O$_2$(ads) → 2 O(ads) on Ir(111) covered with 2.9 CH$_2$CHCH$_2$ nm⁻², surface cell area 1.03 nm² | harmonic transition-state theory on rev-vdW-DF2 (remark: this method missed its lab check on clean surfaces' barriers) | log10(k$_1$/s⁻¹), forward step, T = 200 °C 12.4 | log10(k$_1$/s⁻¹), forward step, T = 300 °C 12.5 | log10(k$_1$/s⁻¹), forward step, T = 400 °C 12.6 | log10(k$_{rev}$/s⁻¹) at 300 °C, per site at unit coverages -7.7
Sc3RhC4 (Immm), r2SCAN structure, axes a < b < c | PBEsol + Boltzmann transport with a constant mean free path (remark: the same calculation in r2SCAN missed its lab check; the lattice has imaginary phonons at 295 K in one or more functionals; a component's sign depends on the scattering that is assumed; so anisotropic that a polycrystal's value can lie far from the mean) | ordinary R$_H$ at 295 K (H ∥ a, low-field limit, negative if electron-like) -3.04 ×10⁻¹⁰ m³/C | weak-field ordinary Hall coefficient at 295 K with the magnetic field along the b axis 1.94 ×10⁻¹⁰ m³/C | ordinary weak-field Hall coefficient at 295 K with the field along the c axis (negative for electron-like carriers) 2.40 ×10⁻¹⁰ m³/C | ordinary ⟨R$_H$⟩ (295 K, B → 0, orientation average) 0.431 ×10⁻¹⁰ m³/C
the reaction CH3C* → CH3* + C* on Pt(111) | harmonic transition-state theory on rev-vdW-DF2 (remark: this method missed its lab check on barriers) | log10(k$_1$/s⁻¹), forward step, T = 200 °C -5.5 | log10(k$_1$/s⁻¹), forward step, T = 300 °C -2.3 | log10(k$_1$/s⁻¹), forward step, T = 400 °C 0.1 | log10(k$_{rev}$/s⁻¹) at 300 °C, per site at unit coverages 4.4
a-InGaZnO$_4$ model prepared by cooling at 3 K/ps, O atom (bonded to 2 Ga and 2 Zn at 1.93 to 2.16 Å), defect-free, melt-quenched sample 2 | r²SCAN (remark: such values missed their lab check; a learned potential made the glass) | ¹⁷O NMR quadrupolar coupling parameter C_Q 3.37 MHz | quadrupole asymmetry parameter η 0.44
amorphous Ta$_2$O$_5$ film surface with an areal OH density of 4.7/nm², MoO2Cl2 adsorbed on a full inhibitor layer of bis(dimethylamino)dimethylsilane (bound by SiMe2(NMe2)2 + H* → SiC4H12N* + C2H7N; 3.1 per nm²), less one molecule per cell,, 1.27 nm² supercell | transition-state theory on optB88-vdW//r2SCAN+rVV10 (remark: not checked against measurements; a better pose may have been missed; one patch of a glass that a learned potential made; the slab has a lower form; with estimated vibrations) | decadic logarithm of the molecular desorption rate constant in s⁻¹ at 250 °C 12.2
H interstitial in amorphous In-Zn-O (In:Zn = 1:1), average over sites | HSE06 (relaxed in HSE06) (remark: a learned potential made the glass; probably too shallow; leaves out levels buried in the valence band, so may be too shallow; some of its traps are shallow in r2SCAN, and may ionise in a larger cell) | E$_{KS}$ − E$_{CBM}$ for the occupied H level, q = -1 -1.59 eV
hydroxylated m-ZrO$_2$($\bar{1}$11) with 4.5 bridging OH/nm², HfCl4 adsorbed on a full inhibitor layer of butylphosphonic acid (bound by BuPO3H2 + OH* → PC4H10O3* + H2O; 4.5 per nm²), less one molecule per cell,, 1.33 nm² supercell | transition-state theory on rev-vdW-DF2//r2SCAN+rVV10 (remark: not checked against measurements; a better pose may have been missed; the reference layer relaxed to a lower form; with estimated vibrations) | decadic logarithm of the molecular desorption rate constant in s⁻¹ at 150 °C 12.8
monoclinic ZrO$_2$, space group P21/c, doped with scandium (12.5% of cation sites) and containing 3.12% compensating oxygen vacancies, cell and ions relaxed to zero stress, single Zr$_{28}$Sc$_4$O$_{62}$ SQS cell | GGA-PBEsol | orientationally averaged static dielectric constant, clamped cell 19.9 | smallest principal static relative permittivity, strain-clamped 17.0 | ε$_2$^S (static, ε$_1$^S ≤ ε$_2$^S ≤ ε$_3$^S, principal values) 20.8 | largest eigenvalue of the static dielectric tensor at fixed strain 21.9
4H-polytype SiC(0001) covered by H, reaction H* + H* → H2(g) (recombinative desorption) at two neighbouring top atoms (Si-H and Si-H), 0.98 nm² surface cell | transition-state theory on rev-vdW-DF2//r2SCAN+rVV10 (remark: r2SCAN+rVV10 missed its lab check on barriers; a spin crossing wasn't calculated) | base-10 logarithm of the barrier-crossing rate constant in s⁻¹ at 1100 °C 4.2 | base-10 logarithm of the barrier-crossing rate constant in s⁻¹ at 1350 °C 6.0 | base-10 logarithm of the barrier-crossing rate constant in s⁻¹ at 1600 °C 7.3
the transition state of the gas-phase addition MoOCl3 + HCl → Mo(OH)Cl4, doublet path | ωB97X-D3(BJ) | r(H–Cl) for the bond being broken 1.61 Å | breaking-bond H-Cl MBO 0.43 | length of the forming Mo–Cl bond 2.58 Å | Mayer bond order of the forming Mo-Cl bond 0.61 | length of the forming H–O bond 1.19 Å | Mayer bond order of the forming H-O bond 0.46
atomic F adsorbed on α-cristobalite SiO2(101) with 4.9 NH2 per nm², coverage 0.61 per nm², reacted: HF (with H from the surface, unbound) | r2SCAN+rVV10 (remark: not checked against measurements; the surface is metastable, as it has a lower form; other products may be lower) | E$_{ads}$ for reactive adsorption from the gas phase (negative if exothermic) -1.82 eV
PtIn2 (Fm-3m) | r2SCAN + Boltzmann transport (remark: this method missed its lab check) | electron mean free path at 295 K, ρλ/ρ$_{ph}$ 16.8 nm | λ$_e$ (current-weighted, T = 295 K) 17.8 nm
gas-phase reaction MoO2F2 + SiH4 → MoO2HF + SiH3F | PBE0-D3(BJ) (remark: not checked against measurements) | H$_{TS}$ − ΣH(separated reactants) at 298 K, one step 64.6 kJ mol⁻¹ | ΔS^‡ of the elementary step at 298 K and 1 bar, vs. separated reactants -137 J/(mol K)
perovskite SrTiO$_3$:La,Al (1 La_Sr + 1 Al_Ti per 4 f.u.), lowest-energy config. found, (001) film, ε$_{biaxial}$ = +1%, SG P1 | DD-PBE0 on r2SCAN+rVV10 geometries (remark: not checked against measurements; for one orientation of the dopants) | calculated band gap 3.5 eV
In substituting for B in free-standing single-layer h-BN | HSE (remark: such sites, shapes and spins missed their lab check) | total spin magnetization for charge state 0 0.0 μB | d$_{NN}$(In–N), q = 0 1.97 Å | Bader charge on In (q = 0) 1.62 e | total spin magnetization for charge state -1 1 μB | d$_{NN}$(In–N), q = -1 2.09 Å | Bader charge on In (q = -1) 1.11 e
gas-phase bond cleavage in RhCl2Br⁻ yielding RhClBr + Cl⁻ | ωB97M-V//ωB97X-D3(BJ) (remark: not checked against measurements; a ground state's spin is unsure) | D(0 K) 2.67 eV
diamond(100)(2×1) + 23.7 O/nm², adsorbed on the bare symmetric-dimer surface, reaction H2O(g) → O(surface) + H2(g), 1.01 nm² surface cell | RPBE//r2SCAN+rVV10 (remark: r2SCAN+rVV10 missed its lab check on metals; a rebuilt layer, which a real surface needn't reach; r2SCAN+rVV10's magnetism here may be an artefact) | mean energy of reaction for building up this coverage from zero 0.26 eV
one Fe atom on free-standing single-layer h-BN with a one-ring hole of six atoms, mono-H-terminated at its 6 rim atoms | r2SCAN+rVV10 (remark: not checked against measurements; a lower path may be missing; assumes that the spin changes freely) | barrier to cross the sheet from its landing position 0.98 eV
(21$\bar{3}$0) 180° domain wall in wurtzite ZnO, IDB* domain wall, kink-to-kink distance 2½ cells, elementary step carried by the kinks already present | GGA-PBEsol (remark: not checked against measurements) | domain wall energy 182.4 mJ/m² | areal energy barrier for rigid domain-wall motion by one step 86.8 mJ/m² | polarization change across the domain wall 170.6 μC cm⁻²
TaI$_5$(ad) + Al(CH$_3$CH(CH$_2$)CH$_3$)2(ad) → TaI$_4$(ad) + Al(CH$_3$CH(CH$_2$)CH$_3$)2I(ad) on Al$_3$Ta(110) (Al-terminated) | harmonic transition-state theory on optB88-vdW//rev-vdW-DF2 (remark: the same calculation in rev-vdW-DF2 missed its lab check on barriers; close to its periodic image, so may depend on the cell's size; a lower minimum lies just before the saddle) | log10 of the forward rate constant in site⁻¹ s⁻¹ at 200 °C and unit coverages 13.0 | log10 of the forward rate constant in site⁻¹ s⁻¹ at 300 °C and unit coverages 13.1 | log10 of the forward rate constant in site⁻¹ s⁻¹ at 400 °C and unit coverages 12.9
intermediate in the aqueous cleavage of the Si-N bond of Si(NHSiH3)3-NH2 (a cluster model of silicon nitride) by water (helped by H2PO4⁻), 3 further explicit waters, etchant at 1 mol/L, associative path; at this point: adduct | ωB97M-V/SMD//B3LYP-D4 | Si(central)–N(leaving) Wiberg index 0.36 | IAO charge on the central Si atom 1.71 e | IAO partial charge of the leaving nitrogen atom -0.77 e | Wiberg index of the Si–O bond just formed 0.66
polar Pca2₁ HfO$_2$ with cation-site fractions of 12.5% La and 12.5% Nb, mechanically free, single Hf$_{24}$La$_4$Nb$_4$O$_{64}$ SQS, monodomain, long axis as 1, polarization as 3, sign of P taken from the fluorite reference | LDA (remark: not checked against measurements) | elastic tensor component C$_{11}$ 328 GPa | elastic tensor component C$_{22}$ 374 GPa | elastic tensor component C$_{33}$ 316 GPa | elastic tensor component C$_{23}$ 133 GPa | elastic tensor component C$_{13}$ 102 GPa | elastic tensor component C$_{12}$ 146 GPa
HF$_2$⁻-induced splitting of SiH(GeH$_3$)$_2$-GeH$_3$ (SiGe model cluster) at its Si–Ge bond under aqueous conditions, associative attack at 1 molar etchant, with 3 more water molecules included explicitly | r2SCAN-D4/SMD//B3LYP-D4 (remark: this method missed its lab check; rough, as its top isn't a saddle; ωB97M-V's barriers for Ge and SiGe are far above those from measured etch rates) | effective activation Gibbs energy at 25 °C (maximum rise above the lowest preceding minimum, reactants included) 92.7 kJ mol⁻¹ | base-10 logarithm of the per-bond Eyring rate in s⁻¹ at 25 °C and an etchant concentration of 1 mol L⁻¹ -3.4
H-covered Si(001)-2×1, strained by +1.5% in its plane, reaction BH3(g) + H* → BH2* + H2(g) (exchange with a surface group; the two bonds swap partners) at a surface Si atom, 2.44 nm² cell | rev-vdW-DF2//r2SCAN+rVV10 (remark: not checked against measurements; a higher saddle may lie on the way; no saddle was found) | ΔE‡ (from the adsorbed state) 0.68 eV | overall energy barrier including desorption (largest rise from any state to a later one) 0.68 eV
O interstitial in amorphous Ga-Zn-O (Ga:Zn = 5:1), at a site where it rests at charge 0 as a peroxide ion, with O bonded to Ga at 1.82 Å, and O bonded to Zn at 1.92 Å, Ga at 1.92 Å | HSE06 (relaxed in HSE06) (remark: a learned potential made the glass; not checked against measurements, and a related check on crystals missed; one site in one model) | (0/-) CTL below the CBM 1.63 eV | (-/2-) CTL below the CBM 1.90 eV | (0/2-) CTL above the VBM 1.76 eV | (0/-) CTL above the VBM 1.90 eV | (-/2-) CTL above the VBM 1.63 eV
intermediate in the aqueous cleavage of the Ge-O bond of Ge(OH)3-OSi(OH)3 (a cluster model of SiGe's oxide) by F⁻, 3 further explicit waters, etchant at 1 mol/L, associative path; at this point: adduct | B3LYP-D4/C-PCM | Ge–O distance to the leaving group 1.842 Å | germanium–fluorine distance in the new bond 1.894 Å | bond angle between the newly attached and departing groups 179 °
gaseous IrF(CO)3, name: tricarbonylfluoroiridium | binary-encounter-Bethe (BEB) theory on Hartree-Fock orbitals with an ωB97M-V threshold (remark: not checked against measurements; Hartree-Fock's electronic state may differ from DFT's) | electron-impact total ionization cross section (TICS) at 70 eV 13.1 Å² | electron-impact total ionization cross section (TICS) at 100 eV 13.5 Å² | electron-impact total ionization cross section (TICS) at 200 eV 11.8 Å² | electron-impact total ionization cross section (TICS) at 500 eV 7.45 Å² | electron-impact total ionization cross section (TICS) at 1000 eV 4.66 Å²
clean (0001) facet of α-Al$_2$O$_3$, reaction Al(hfac)3* + 3 H* (on O) → Al vacancy holding 3 H + Al(hfac)3(g) at a top Al atom (originally bonded to 3 O), 1.37 nm² surface cell | HSE06-D3(BJ)//r2SCAN+rVV10 (remark: not checked against measurements; a state may be metastable; crowded by its periodic images) | energy change on desorption of the etch product 4.50 eV
W(110)/a-SiO$_2$/W(110) MIM structure with 1.8 added oxygen atoms per nm², model's 4 O atoms bonded to two W and one Si in the amorphous SiO2 in a stack | PBEsol on r2SCAN geometries (remark: atoms' shifts narrowly missed their lab check; one small model of the interface; the stack has a lower, rebuilt form; the shift's zero is unsure by a few tenths of an eV) | site-averaged initial-state O 1s XPS shift relative to the mean line 3 to 5.5 Å away from the metal in amorphous SiO$_2$ 0.30 eV | minimum initial-state ΔE$_B$(O 1s) relative to the mean E$_B$ at 3–5.5 Å from the metal in amorphous SiO$_2$ 0.20 eV | highest O 1s binding energy shift without final-state screening, with zero at the mean line in amorphous SiO$_2$ at a distance of 3 to 5.5 Å from the metal 0.34 eV
clean Si(001)-2×1, reaction SnCl2(g) → SnCl2* (addition to dangling bonds; the Sn atom bridges the two sites) at the two atoms of one dimer (bare Ge and bare Ge), 2.36 nm² cell | r2SCAN+rVV10 (remark: this method missed its lab check on barriers; no saddle was found) | E$_a$ from the start of the path 0.00 eV
thermal ALD of RuAl on Al-terminated RuAl(100) from Ru(Me-amd)2(CO)2, then AlH(CH3)2, doses: 10 Pa for 2 s then 100 Pa for 10 s, with 5 s purges, Me-amd: N,N'-dimethylacetamidinate | a mean-field microkinetic model on rev-vdW-DF2 (worse than guessing on published processes) (remark: this model missed its lab check; depends on steps whose barriers are unknown; growth from the precursor alone may be false; the precursor already loosens a ligand as it lands; the model has no sink for the precursor's carbon, so any that stays limits growth; some by-products' volatility is assumed; unlimited, CVD-like growth from an endless supply of gas, off the film's composition, with solid C favoured; the co-reactant alone keeps depositing its own metal) | net Al GPC at 400 °C 1800 atoms/nm² | net Ru GPC at 400 °C 0.58 atoms/nm²
perovskite SrTiO3 with 1 Hf for Ti in 4 formula units, (111) film at 0% biaxial strain, space group P1, pseudocubic axes a ≤ b ≤ c, single domain at 0 K and fixed strain | r2SCAN+rVV10 with PBEsol's Born charges and ε∞ (remark: this method missed its lab check; for one orientation of the dopants; seems to include a switch that may be irreversible; the cell is polar, so this may be a frozen ferroelectric's response; r2SCAN+rVV10 missed a lab check of how strain shifts anatase's soft mode; omits the quantum motion that keeps real SrTiO3 non-polar) | induced polarization along the film normal at E = 1 MV/cm (softer bias polarity) 20.32 μC cm⁻² | out-of-plane energy storage density at 1 MV/cm (softer polarity) 4.46 J/cm³